| compound | system | theory | remark | decadic logarithm of the fraction of reactive collisions in the infinite-pressure limit at 100 °C | decadic logarithm of the fraction of reactive collisions in the infinite-pressure limit at 200 °C | decadic logarithm of the fraction of reactive collisions in the infinite-pressure limit at 300 °C | decadic logarithm of the fraction of reactive collisions in the infinite-pressure limit at 400 °C |
|---|---|---|---|---|---|---|---|
| gas-phase ligand exchange Ir(EtCp)(CO)2 + AlCl3 → IrCl(CO)2 + Al(EtCp)Cl2 | - | transition-state theory with Eckart tunneling on ωB97M-V//ωB97X-D3(BJ) | not checked against measurements; in ωB97M-V at 300 °C it's limited by the products' separation, so only an upper bound; the pair may be trapped as a complex | -20.5 | -16.0 | -13.0 | -11.0 |
| the gas-phase silylation IrCl(CO)3 + Si2Cl6 → Ir(SiCl3)(CO)3 + SiCl4 | - | transition-state theory with Eckart tunneling on ωB97M-V//ωB97X-D3(BJ) | not checked against measurements | -21.1 | -18.0 | -16.0 | -14.5 |
| homogeneous gas-phase addition reaction Ir(acac)(1,5-COD) + CH3OH → IrH(CH3O)(acac)(1,5-COD) | acac: acetylacetonate, cod: 1,5-cyclooctadiene | transition-state theory with Eckart tunneling on ωB97M-V//ωB97X-D3(BJ) | this method missed its lab check on rates; may be far slower at low pressure | -23.8 | -20.0 | -17.5 | -15.7 |
| gas-phase reaction Ta(CH3O)3F2 + CH3OH → Ta(CH3O)4F + HF | - | transition-state theory with Eckart tunneling on ωB97M-V//ωB97X-D3(BJ) | this method missed its lab check on rates; a lower saddle may exist | -6.7 | -6.5 | -6.4 | -6.2 |
| the gas-phase abstraction RhH(CO)4 + Cl → Rh(CO)4 + HCl | - | transition-state theory with Eckart tunneling on ωB97M-V//ωB97X-D3(BJ) | not checked against measurements; in ωB97M-V at 300 °C it's limited by collisions, so only an upper bound; overstated, as the saddle lies below the reactants | 0.0 | 0.0 | 0.0 | 0.0 |
| bimolecular gas-phase exchange HfI4 + SiH2Cl2 → HfHI3 + SiHCl2I | - | transition-state theory with Eckart tunneling on ωB97M-V//ωB97X-D3(BJ) | not checked against measurements | -19.8 | -16.8 | -14.8 | -13.4 |
| gas-phase protolysis RuCp2 + HBr → RuCpBr + CpH | - | transition-state theory with Eckart tunneling on ωB97M-V//ωB97X-D3(BJ) | this method missed its lab check on rates | -22.4 | -18.3 | -15.7 | -13.8 |
| reaction CpIn(g) + PH3(g) → In(PH2)(g) + C5H6(g) | - | transition-state theory with Eckart tunneling on ωB97M-V//ωB97X-D3(BJ) | this method missed its lab check on rates | -23.5 | -19.4 | -16.6 | -14.7 |
| the gas-phase ligand exchange Cu(hfac)(cod) + AlH3 → CuH(cod) + AlH2(hfac) | cod: 1,5-cyclooctadiene, hfac: hexafluoroacetylacetonate | transition-state theory with Eckart tunneling on ωB97M-V//ωB97X-D3(BJ) | not checked against measurements; in ωB97M-V at 300 °C it's limited by collisions, so only an upper bound; overstated, as the saddle lies below the reactants | 0.0 | 0.0 | 0.0 | 0.0 |
| the gas-phase protolysis SiCl(CH3)3 + CH3SH → Si(CH3)3(SCH3) + HCl | - | transition-state theory with Eckart tunneling on ωB97M-V//ωB97X-D3(BJ) | this method missed its lab check on rates | -25.0 | -20.8 | -18.1 | -16.2 |
| gas-phase oxidative addition Ir(Me-amd)(CO) + H2 → IrH2(Me-amd)(CO) | Me-amd: N,N'-dimethylacetamidinate | transition-state theory with Eckart tunneling on ωB97M-V//ωB97X-D3(BJ) | this method missed its lab check on rates; in ωB97M-V at 300 °C it's limited by collisions, so only an upper bound; a lower saddle may exist; overstated, as the saddle lies below the reactants; may be far slower at low pressure | 0.0 | 0.0 | 0.0 | 0.0 |
| gas-phase ligand exchange Mo((CH3)3CN)2(N(CH3)2)2 + BH3 → MoH((CH3)3CN)2(N(CH3)2) + BH2N(CH3)2 | - | transition-state theory with Eckart tunneling on ωB97M-V//ωB97X-D3(BJ) | not checked against measurements; in ωB97M-V at 300 °C it's limited by collisions, so only an upper bound; overstated, as the saddle lies below the reactants | 0.0 | 0.0 | 0.0 | 0.0 |